DFT results

pristine NiSi(010) in the Pnma setting with b as the smallest lattice parameter, C atom (in C2H5; bonded to 3 H and C) of reacted AlEt3 (split into C4H10Al (on Ni) and C2H5 (on Si)), coverage 0.89 per nm² by PBEsol ΔSCF on r2SCAN+rVV10 geometries (remark: not checked against measurements; the thin slab distorts; the surface is metastable, as it has a lower form; other products may be lower) -> core-level C 1s binding-energy shift (relative to C bonded to 3 H and C in gaseous AlEt3, after adding the adsorbate-free surface's work function) -1.24 eV
amorphous Al2O3 film surface with an areal OH density of 7.2/nm², reaction CHO2* + H* → H2 + CO2* at a full inhibitor layer of HCOOH (bound by HCOOH + OH* → CHO2* + H2O; 4.5 per nm²), 1.11 nm² cell by transition-state theory on rev-vdW-DF2//r2SCAN+rVV10 (remark: r2SCAN+rVV10 missed its lab check on layers' densities and losses; a product that is written as adsorbed lies loose; one patch of a glass that a learned potential made; other bonds change too; the initial surface has a lower form; the loss may only thin the layer; the slab has a lower form; with estimated vibrations) -> log10(net TOF / s⁻¹) at 150 °C, without competing reactions -8.9, log10(net TOF / s⁻¹) at 250 °C, without competing reactions -4.6, log10(net TOF / s⁻¹) at 350 °C, without competing reactions -1.7, log10(net TOF / s⁻¹) at 450 °C, without competing reactions 0.4
4H-silicon carbide, fluorine-vacancy pair (FC–VSi), on the hexagonal site of Si and the quasi-cubic site of C, net spin 2 μB at charge +1 and 1 μB at charge 0, in a metastable form at charge 0 by r2SCAN (remark: the carrier changes its orbital on the way; such barriers missed their lab check, and real ones can be far lower) -> Marcus barrier for conduction-band electron capture by the +1 charge state 0.65 eV, Eb,p (classical, CC diagram, q = 0 before capture) 1.02 eV, Marcus-theory energy barrier to hole capture, initial charge 0 0.91 eV
amorphous In-Ga-Zn oxide (In:Ga:Zn = 10:1:1), 11 O atoms (those within 4 Å of the defect) at an O vacancy (charge 0; the missing O was bonded to 3 In; nearest metals In at 1.5 Å, In at 1.9 Å, In at 2.6 Å, In at 3.0 Å and In at 3.5 Å) by r2SCAN (remark: not checked against measurements; a learned potential made the glass) -> mean initial-state chemical shift in O 1s binding energy with respect to the same sites in the defect-free host 0.09 eV
mono-H-terminated Si(100)-(2×1) (one H bonded to each dimer atom), etch step (*Si)2(*SiH)Si(OH) + H2O(g) + H2O(g) → (*Si)2Si(OH)2 + *SiH2 + H2O(g) (H2O breaking the Si-Si dimer bond, with a second H2O as the proton's relay), 1.18 nm² cell by transition-state theory on r2SCAN+rVV10 (remark: this method missed its lab check on barriers) -> log10 of the rate constant (s⁻¹) from the adsorbed state at 25 °C -8.5, log10 of the rate constant (s⁻¹) from the adsorbed state at 250 °C -0.1, log10 of the rate constant (s⁻¹) from the adsorbed state at 600 °C 4.3
free pair of neutral yttrium and lanthanum atoms, lowest electronic state found, relative to the separate atoms by scalar-relativistic CCSD(T) (remark: not checked against measurements) -> E_int at R = 0.35 Å 8426.9 eV, E_int at R = 0.4 Å 5780.4 eV, E_int at R = 0.45 Å 4148.3 eV, E_int at R = 0.5 Å 3077.8 eV, E_int at R = 0.7 Å 1034.0 eV, E_int at R = 0.8 Å 630.1 eV
an O vacancy with added F near the interface of amorphous HfO2 on amorphous InGaZn4O7, 0.1 Å into the amorphous InGaZn4O7 from interface 2 by r2SCAN (remark: one site in one model; a lower structure may be missing; not checked against measurements) -> energy to release F to an interstitial site 4.1 Å into amorphous HfO2, Fermi level at the VBM of amorphous InGaZn4O7 0.03 eV, binding energy (positive if bound) relative to interstitial F 4.1 Å into the amorphous HfO2, Fermi level at mid-gap of amorphous InGaZn4O7 1.21 eV, binding energy versus interstitial F 4.1 Å into amorphous HfO2, positive if bound, n-type limit with EF at the a-InGaZn4O7 CBM 1.21 eV
clean (110) surface of tungsten, reaction HfCl4 → HfCl3* + Cl* at a full inhibitor layer of 1-hexyne (bound by BuCCH → C6H9* + ½ H2; 5.4 per nm²), less one molecule per cell,, 1.48 nm² cell, gas at 10 Pa by transition-state theory on optB88-vdW//r2SCAN+rVV10 (remark: not checked against measurements; from a constrained structure, not a true saddle; other bonds change too; the top may be a constrained point on the way into the layer; with estimated vibrations) -> log10 of the reverse rate constant in s⁻¹ at 250 °C 4.6